Computed values

formula & space group & system & method & remark & result \\
\hline
the reaction SiH2CH3* → CH3* + SiH2* on Si-terminated NbSi2(10-12) & - & - & harmonic transition-state theory on r2SCAN+rVV10//rev-vdW-DF2 & the same calculation in rev-vdW-DF2 missed its lab check on barriers & lg(k_fwd/s⁻¹) at 200 °C 0.1; lg(k_fwd/s⁻¹) at 300 °C 2.3; lg(k_fwd/s⁻¹) at 400 °C 3.9; log10 k_b (s⁻¹ per site, unit coverages) at 300 °C 1.2 \\
amorphous MoO3 with an OH density of 4.1 nm⁻², as a model of native Mo oxide & - & reaction O-H* + Mo(NMe2)4 → O-Mo(NMe2)3* + HNMe2 (Mo(NMe2)4 = tetrakis(dimethylamido)molybdenum), 1.46 nm² cell, gas at 10 Pa & transition-state theory on r2SCAN+rVV10 & this method missed its lab check on sticking probabilities; a higher saddle may lie on the way; a structure isn't fully relaxed; an unconfirmed saddle; one patch of a glass that a learned potential made & activation energy of the reaction from the adsorbed state, from the local Arrhenius slope at 250 °C 0.98 eV; log10 of the frequency factor for reaction of the adsorbed molecule in s⁻¹ at 250 °C 11.8; log10 of the forward rate constant from the adsorbed state (s⁻¹) at 250 °C 2.4; log10 of the reactive sticking probability at 250 °C 0.0 \\
fluorinated m-ZrO2(-111), F areal density 18.0 × 10¹⁴ cm⁻² & - & reaction Zr* + F* + Ga(NMe2)3(g) → Zr(NMe2)* + GaF(NMe2)2(g) at a top Zr atom (originally bonded to already come out onto the surface, 6.4 Å from its site, and has 6 F), in a rebuilt form of the surface, 1.33 nm² cell & ωB97M-V//r2SCAN+rVV10 & not checked against measurements; includes a rearrangement of the surface; the surface has many rebuilt forms, and lower ones may exist; the surface is metastable, as it has a lower form & reaction energy of the ligand uptake step -0.01 eV \\
bare, unpassivated amorphous InGaZnO4 & - & Cl atom (bonded to Ga of the surface) of reacted SiCl4 (split into Cl3Si (on O and Zn) and Cl (on Ga)), coverage 0.86 per nm² & r2SCAN ΔSCF on r2SCAN+rVV10 geometries & not checked against measurements; one small patch, and a learned potential made the glass; other products may be lower & ΔE_B(Cl 2p3/2) relative to Si-bonded Cl in SiCl4 gas -2.06 eV; initial-state contribution to the Cl 2p3/2 core-level shift relative to Cl bonded to Si in gas-phase SiCl4 -0.81 eV; final-state term of ΔBE(Cl 2p3/2) vs. gas-phase SiCl4 (reference Cl bonded to Si) -1.25 eV \\
the gas-phase reaction cyclo[C(CH2CH3)(SiCl3)CHCHCHCH] → cyclo[C(CHCH3)CHCHCHCH] + SiHCl3 & - & - & PBE0-D3(BJ) & not checked against measurements & Δ_rH(298 K) 125.1 kJ mol⁻¹; reaction entropy ΔS at T = 298 K and p = 1 bar 182 J/(mol K) \\
additional H atom in a-Ti35Si22N43 & - & mean over cells, no tunneling & r2SCAN + harmonic transition-state theory & not checked against measurements; for H in metallic glasses such barriers are mostly above the measured ones; a learned potential made the glass; may be off by several orders of magnitude & lg(D/(m²·s⁻¹)) at 25 °C -29.9; lg(D/(m²·s⁻¹)) at 100 °C -25.1; lg(D/(m²·s⁻¹)) at 400 °C -16.6 \\
diamond cubic Si & Fd-3m & As_Si-C_i pair, charge 0, spin 1/2, about Cs symmetry & HSE06 hybrid DFT & sensitive to the k-mesh & total spin population on the As atoms -0.01 electrons; total spin population on the C atoms 0.63 electrons; total spin population on the Si atoms 0.38 electrons \\
bare GaAs(110) facet & - & reaction SiMe3(NMe2) → SiMe3* + NMe2* (dissociative adsorption), 1.35 nm² cell & HSE06-D3(BJ)//r2SCAN+rVV10 & r2SCAN+rVV10 missed its lab check on barriers & activation energy from the adsorbed state 1.28 eV; relative energy of the transition state (zero = separated reactants) 0.09 eV; activation energy for the back reaction 0.98 eV; overall activation energy, largest rise from any state to a later one 1.28 eV \\